Simulation summary

| Crystal | Space group | Case | Functional | Remark | Result |
|---|---|---|---|---|---|
| NiBi₂O₆ | P4₂/mnm, no. 136 | temperature: 300, mass of: Ni, mass: 209.0 | Boltzmann equation in r²SCAN+U, with Ni's mass set to 209 | without scattering by spins | κ_l,avg (300 K, BTE, r2SCAN+U, mass of one element modified) 11.76 W/mK; phonon thermal conductivity κ_ph in the best heat-conducting direction at 300 K with the mass of one atomic species altered (Boltzmann transport, r2SCAN with a Hubbard U correction) 12.21 W/mK; lattice thermal conductivity along the least conductive direction at 300 K (BTE, r2SCAN+U, atomic mass of one element modified) 11.54 W/mK; lattice thermal conductivity anisotropy ratio κ_max/κ_min at 300 K (BTE, r2SCAN+U, one element's mass changed) 1.06; isotopically pure κ_lat at 300 K (orientational average, phonon BTE, r²SCAN+U, mass substitution on one element) 12.05 W/mK; a-axis lattice thermal conductivity at 300 K (BTE, r2SCAN+U, atomic mass of one element modified) 11.54 W/mK |
| Ni₂SiO₄ | Fd3̄m, no. 227 | temperature: 300, mass of: Ni, mass: 24.3 | Boltzmann equation in r²SCAN+U, with Ni's mass set to 24.3 | without scattering by spins | κ_l,avg (300 K, BTE, r2SCAN+U, mass of one element modified) 38.99 W/mK; phonon thermal conductivity κ_ph in the best heat-conducting direction at 300 K with the mass of one atomic species altered (Boltzmann transport, r2SCAN with a Hubbard U correction) 38.99 W/mK; lattice thermal conductivity along the least conductive direction at 300 K (BTE, r2SCAN+U, atomic mass of one element modified) 38.99 W/mK; lattice thermal conductivity anisotropy ratio κ_max/κ_min at 300 K (BTE, r2SCAN+U, one element's mass changed) 1.00; isotopically pure κ_lat at 300 K (orientational average, phonon BTE, r²SCAN+U, mass substitution on one element) 39.97 W/mK; a-axis lattice thermal conductivity at 300 K (BTE, r2SCAN+U, atomic mass of one element modified) 38.99 W/mK |
| Mn₃Na₂O₇ | P1̄, no. 2 | temperature: 300, grain: 50, mass of: Na, mass: 108.0 | Boltzmann equation in r²SCAN+U, with Na's mass set to 108 | without scattering by spins | κ_l,avg (300 K, BTE, r2SCAN+U, mass of one element modified) 3.99 W/mK; phonon thermal conductivity κ_ph in the best heat-conducting direction at 300 K with the mass of one atomic species altered (Boltzmann transport, r2SCAN with a Hubbard U correction) 5.13 W/mK; lattice thermal conductivity along the least conductive direction at 300 K (BTE, r2SCAN+U, atomic mass of one element modified) 2.36 W/mK; lattice thermal conductivity anisotropy ratio κ_max/κ_min at 300 K (BTE, r2SCAN+U, one element's mass changed) 2.17; isotopically pure κ_lat at 300 K (orientational average, phonon BTE, r²SCAN+U, mass substitution on one element) 4.00 W/mK; a-axis lattice thermal conductivity at 300 K (BTE, r2SCAN+U, atomic mass of one element modified) 3.13 W/mK |
| Fe₂ZnO₄ | Imma, no. 74 | temperature: 300, grain: 50, mass of: Zn, mass: 24.0 | Boltzmann equation in r²SCAN+U, with Zn's mass set to 24 | without scattering by spins | κ_l,avg (300 K, BTE, r2SCAN+U, mass of one element modified) 16.81 W/mK; phonon thermal conductivity κ_ph in the best heat-conducting direction at 300 K with the mass of one atomic species altered (Boltzmann transport, r2SCAN with a Hubbard U correction) 18.08 W/mK; lattice thermal conductivity along the least conductive direction at 300 K (BTE, r2SCAN+U, atomic mass of one element modified) 15.86 W/mK; lattice thermal conductivity anisotropy ratio κ_max/κ_min at 300 K (BTE, r2SCAN+U, one element's mass changed) 1.14; isotopically pure κ_lat at 300 K (orientational average, phonon BTE, r²SCAN+U, mass substitution on one element) 16.88 W/mK; a-axis lattice thermal conductivity at 300 K (BTE, r2SCAN+U, atomic mass of one element modified) 18.08 W/mK |
| VB₂O₄ | C2/c, no. 15 | temperature: 300, mass of: V, mass: 16.0 | Boltzmann equation in r²SCAN+U, with V's mass set to 16 | without scattering by spins | κ_l,avg (300 K, BTE, r2SCAN+U, mass of one element modified) 56.93 W/mK; phonon thermal conductivity κ_ph in the best heat-conducting direction at 300 K with the mass of one atomic species altered (Boltzmann transport, r2SCAN with a Hubbard U correction) 78.09 W/mK; lattice thermal conductivity along the least conductive direction at 300 K (BTE, r2SCAN+U, atomic mass of one element modified) 43.31 W/mK; lattice thermal conductivity anisotropy ratio κ_max/κ_min at 300 K (BTE, r2SCAN+U, one element's mass changed) 1.80; isotopically pure κ_lat at 300 K (orientational average, phonon BTE, r²SCAN+U, mass substitution on one element) 57.95 W/mK; a-axis lattice thermal conductivity at 300 K (BTE, r2SCAN+U, atomic mass of one element modified) 47.97 W/mK |
| IrFeBr₆ | C2, no. 5 | temperature: 300, mass of: Ir, mass: 117.0 | Boltzmann equation in r²SCAN+U+rVV10, with Ir's mass set to 117 | without scattering by spins | κ_l,avg (300 K, BTE, r2SCAN+U, mass of one element modified) 2.91 W/mK; phonon thermal conductivity κ_ph in the best heat-conducting direction at 300 K with the mass of one atomic species altered (Boltzmann transport, r2SCAN with a Hubbard U correction) 4.01 W/mK; lattice thermal conductivity along the least conductive direction at 300 K (BTE, r2SCAN+U, atomic mass of one element modified) 0.84 W/mK; lattice thermal conductivity anisotropy ratio κ_max/κ_min at 300 K (BTE, r2SCAN+U, one element's mass changed) 4.78; isotopically pure κ_lat at 300 K (orientational average, phonon BTE, r²SCAN+U, mass substitution on one element) 2.93 W/mK; a-axis lattice thermal conductivity at 300 K (BTE, r2SCAN+U, atomic mass of one element modified) 4.01 W/mK |
| MoLaO₃ | Pnma, no. 62 | temperature: 300, grain: 20, mass of: La, mass: 88.9 | Boltzmann equation in r²SCAN+U+rVV10, with La's mass set to 88.9 | without scattering by spins | κ_l,avg (300 K, BTE, r2SCAN+U, mass of one element modified) 5.80 W/mK; phonon thermal conductivity κ_ph in the best heat-conducting direction at 300 K with the mass of one atomic species altered (Boltzmann transport, r2SCAN with a Hubbard U correction) 5.96 W/mK; lattice thermal conductivity along the least conductive direction at 300 K (BTE, r2SCAN+U, atomic mass of one element modified) 5.51 W/mK; lattice thermal conductivity anisotropy ratio κ_max/κ_min at 300 K (BTE, r2SCAN+U, one element's mass changed) 1.08; isotopically pure κ_lat at 300 K (orientational average, phonon BTE, r²SCAN+U, mass substitution on one element) 5.85 W/mK; a-axis lattice thermal conductivity at 300 K (BTE, r2SCAN+U, atomic mass of one element modified) 5.92 W/mK |
| Ni₂BiBP₂O₁₀ | P2₁/m, no. 11 | temperature: 300, grain: 20, mass of: Bi, mass: 59.0 | Boltzmann equation in r²SCAN+U, with Bi's mass set to 59 | without scattering by spins | κ_l,avg (300 K, BTE, r2SCAN+U, mass of one element modified) 3.83 W/mK; phonon thermal conductivity κ_ph in the best heat-conducting direction at 300 K with the mass of one atomic species altered (Boltzmann transport, r2SCAN with a Hubbard U correction) 4.29 W/mK; lattice thermal conductivity along the least conductive direction at 300 K (BTE, r2SCAN+U, atomic mass of one element modified) 3.14 W/mK; lattice thermal conductivity anisotropy ratio κ_max/κ_min at 300 K (BTE, r2SCAN+U, one element's mass changed) 1.37; isotopically pure κ_lat at 300 K (orientational average, phonon BTE, r²SCAN+U, mass substitution on one element) 3.86 W/mK; a-axis lattice thermal conductivity at 300 K (BTE, r2SCAN+U, atomic mass of one element modified) 4.23 W/mK |
| W3TeO12 | P1 | temperature: 300, mass of: O, mass: 48.0 | Boltzmann equation in r²SCAN+U, with O's mass set to 48 | - | κ_l,avg (300 K, BTE, r2SCAN+U, mass of one element modified) 6.17 W/mK; phonon thermal conductivity κ_ph in the best heat-conducting direction at 300 K with the mass of one atomic species altered (Boltzmann transport, r2SCAN with a Hubbard U correction) 6.98 W/mK; lattice thermal conductivity along the least conductive direction at 300 K (BTE, r2SCAN+U, atomic mass of one element modified) 5.49 W/mK; lattice thermal conductivity anisotropy ratio κ_max/κ_min at 300 K (BTE, r2SCAN+U, one element's mass changed) 1.27; isotopically pure κ_lat at 300 K (orientational average, phonon BTE, r²SCAN+U, mass substitution on one element) 6.19 W/mK; mean phonon Γ/ω at 300 K (r2SCAN+U BTE, atomic mass of one species altered) 1.54 % |
| inverse spinel Fe₂NiO₄ | Imma, no. 74 | temperature: 300, mass of: Ni, mass: 6.9 | Boltzmann equation in r²SCAN+U, with Ni's mass set to 6.9 | without scattering by spins | κ_l,avg (300 K, BTE, r2SCAN+U, mass of one element modified) 28.10 W/mK; phonon thermal conductivity κ_ph in the best heat-conducting direction at 300 K with the mass of one atomic species altered (Boltzmann transport, r2SCAN with a Hubbard U correction) 29.39 W/mK; lattice thermal conductivity along the least conductive direction at 300 K (BTE, r2SCAN+U, atomic mass of one element modified) 25.83 W/mK; lattice thermal conductivity anisotropy ratio κ_max/κ_min at 300 K (BTE, r2SCAN+U, one element's mass changed) 1.14; isotopically pure κ_lat at 300 K (orientational average, phonon BTE, r²SCAN+U, mass substitution on one element) 28.23 W/mK; a-axis lattice thermal conductivity at 300 K (BTE, r2SCAN+U, atomic mass of one element modified) 29.08 W/mK |
| Mo₂MgO₄ | Fd3̄m, no. 227 | temperature: 300, mass of: Mg, mass: 300.0 | Boltzmann equation in r²SCAN+U, with Mg's mass set to 300 | without scattering by spins | κ_l,avg (300 K, BTE, r2SCAN+U, mass of one element modified) 16.92 W/mK; phonon thermal conductivity κ_ph in the best heat-conducting direction at 300 K with the mass of one atomic species altered (Boltzmann transport, r2SCAN with a Hubbard U correction) 16.92 W/mK; lattice thermal conductivity along the least conductive direction at 300 K (BTE, r2SCAN+U, atomic mass of one element modified) 16.92 W/mK; lattice thermal conductivity anisotropy ratio κ_max/κ_min at 300 K (BTE, r2SCAN+U, one element's mass changed) 1.00; isotopically pure κ_lat at 300 K (orientational average, phonon BTE, r²SCAN+U, mass substitution on one element) 18.82 W/mK; a-axis lattice thermal conductivity at 300 K (BTE, r2SCAN+U, atomic mass of one element modified) 16.92 W/mK |
| VGaO₄ | Cmcm, no. 63 | temperature: 300, mass of: Ga, mass: 52.0 | Boltzmann equation in r²SCAN+U, with Ga's mass set to 52 | - | κ_l,avg (300 K, BTE, r2SCAN+U, mass of one element modified) 13.64 W/mK; phonon thermal conductivity κ_ph in the best heat-conducting direction at 300 K with the mass of one atomic species altered (Boltzmann transport, r2SCAN with a Hubbard U correction) 16.71 W/mK; lattice thermal conductivity along the least conductive direction at 300 K (BTE, r2SCAN+U, atomic mass of one element modified) 11.56 W/mK; lattice thermal conductivity anisotropy ratio κ_max/κ_min at 300 K (BTE, r2SCAN+U, one element's mass changed) 1.44; isotopically pure κ_lat at 300 K (orientational average, phonon BTE, r²SCAN+U, mass substitution on one element) 13.70 W/mK; mean phonon Γ/ω at 300 K (r2SCAN+U BTE, atomic mass of one species altered) 1.53 % |
| FeCo₂O₄ | Imma, no. 74 | temperature: 300, grain: 50, mass of: O, mass: 51.0 | Boltzmann equation in r²SCAN+U, with O's mass set to 51 | without scattering by spins | κ_l,avg (300 K, BTE, r2SCAN+U, mass of one element modified) 20.08 W/mK; phonon thermal conductivity κ_ph in the best heat-conducting direction at 300 K with the mass of one atomic species altered (Boltzmann transport, r2SCAN with a Hubbard U correction) 21.02 W/mK; lattice thermal conductivity along the least conductive direction at 300 K (BTE, r2SCAN+U, atomic mass of one element modified) 18.86 W/mK; lattice thermal conductivity anisotropy ratio κ_max/κ_min at 300 K (BTE, r2SCAN+U, one element's mass changed) 1.11; isotopically pure κ_lat at 300 K (orientational average, phonon BTE, r²SCAN+U, mass substitution on one element) 20.12 W/mK; a-axis lattice thermal conductivity at 300 K (BTE, r2SCAN+U, atomic mass of one element modified) 21.02 W/mK |
| Mg2FeTa2O8 | C2/c | temperature: 300, mass of: Ta, mass: 92.9 | Boltzmann equation in r²SCAN+U, with Ta's mass set to 92.9 | without scattering by spins | κ_l,avg (300 K, BTE, r2SCAN+U, mass of one element modified) 5.12 W/mK; phonon thermal conductivity κ_ph in the best heat-conducting direction at 300 K with the mass of one atomic species altered (Boltzmann transport, r2SCAN with a Hubbard U correction) 6.25 W/mK; lattice thermal conductivity along the least conductive direction at 300 K (BTE, r2SCAN+U, atomic mass of one element modified) 4.18 W/mK; lattice thermal conductivity anisotropy ratio κ_max/κ_min at 300 K (BTE, r2SCAN+U, one element's mass changed) 1.50; isotopically pure κ_lat at 300 K (orientational average, phonon BTE, r²SCAN+U, mass substitution on one element) 5.14 W/mK; a-axis lattice thermal conductivity at 300 K (BTE, r2SCAN+U, atomic mass of one element modified) 4.37 W/mK |
| Mn₃KO₆ | Cm, no. 8 | temperature: 300, mass of: K, mass: 1.0 | Boltzmann equation in r²SCAN+U, with K's mass set to 1 | without scattering by spins | κ_l,avg (300 K, BTE, r2SCAN+U, mass of one element modified) 21.39 W/mK; phonon thermal conductivity κ_ph in the best heat-conducting direction at 300 K with the mass of one atomic species altered (Boltzmann transport, r2SCAN with a Hubbard U correction) 33.64 W/mK; lattice thermal conductivity along the least conductive direction at 300 K (BTE, r2SCAN+U, atomic mass of one element modified) 2.92 W/mK; lattice thermal conductivity anisotropy ratio κ_max/κ_min at 300 K (BTE, r2SCAN+U, one element's mass changed) 11.53; isotopically pure κ_lat at 300 K (orientational average, phonon BTE, r²SCAN+U, mass substitution on one element) 21.40 W/mK; a-axis lattice thermal conductivity at 300 K (BTE, r2SCAN+U, atomic mass of one element modified) 27.62 W/mK |
| BaMn₂P₂O₈ | R3̄, no. 148 | temperature: 300, mass of: Ba, mass: 40.0 | Boltzmann equation in r²SCAN+U, with Ba's mass set to 40 | without scattering by spins | κ_l,avg (300 K, BTE, r2SCAN+U, mass of one element modified) 2.98 W/mK; phonon thermal conductivity κ_ph in the best heat-conducting direction at 300 K with the mass of one atomic species altered (Boltzmann transport, r2SCAN with a Hubbard U correction) 3.60 W/mK; lattice thermal conductivity along the least conductive direction at 300 K (BTE, r2SCAN+U, atomic mass of one element modified) 1.73 W/mK; lattice thermal conductivity anisotropy ratio κ_max/κ_min at 300 K (BTE, r2SCAN+U, one element's mass changed) 2.08; isotopically pure κ_lat at 300 K (orientational average, phonon BTE, r²SCAN+U, mass substitution on one element) 2.98 W/mK; a-axis lattice thermal conductivity at 300 K (BTE, r2SCAN+U, atomic mass of one element modified) 3.60 W/mK |
| Ni₂GeO₄ | Fd3̄m, no. 227 | temperature: 300, grain: 50, mass of: O, mass: 4.0 | Boltzmann equation in r²SCAN+U, with O's mass set to 4 | without scattering by spins | κ_l,avg (300 K, BTE, r2SCAN+U, mass of one element modified) 65.96 W/mK; phonon thermal conductivity κ_ph in the best heat-conducting direction at 300 K with the mass of one atomic species altered (Boltzmann transport, r2SCAN with a Hubbard U correction) 65.96 W/mK; lattice thermal conductivity along the least conductive direction at 300 K (BTE, r2SCAN+U, atomic mass of one element modified) 65.96 W/mK; lattice thermal conductivity anisotropy ratio κ_max/κ_min at 300 K (BTE, r2SCAN+U, one element's mass changed) 1.00; isotopically pure κ_lat at 300 K (orientational average, phonon BTE, r²SCAN+U, mass substitution on one element) 80.08 W/mK; a-axis lattice thermal conductivity at 300 K (BTE, r2SCAN+U, atomic mass of one element modified) 65.96 W/mK |
| Mg30FeVO32 | P4/mmm | temperature: 300, mass of: V, mass: 92.9 | Boltzmann equation in r²SCAN+U, with V's mass set to 92.9 | without scattering by spins | κ_l,avg (300 K, BTE, r2SCAN+U, mass of one element modified) 26.48 W/mK; phonon thermal conductivity κ_ph in the best heat-conducting direction at 300 K with the mass of one atomic species altered (Boltzmann transport, r2SCAN with a Hubbard U correction) 26.66 W/mK; lattice thermal conductivity along the least conductive direction at 300 K (BTE, r2SCAN+U, atomic mass of one element modified) 26.10 W/mK; lattice thermal conductivity anisotropy ratio κ_max/κ_min at 300 K (BTE, r2SCAN+U, one element's mass changed) 1.02; isotopically pure κ_lat at 300 K (orientational average, phonon BTE, r²SCAN+U, mass substitution on one element) 27.49 W/mK; a-axis lattice thermal conductivity at 300 K (BTE, r2SCAN+U, atomic mass of one element modified) 26.66 W/mK |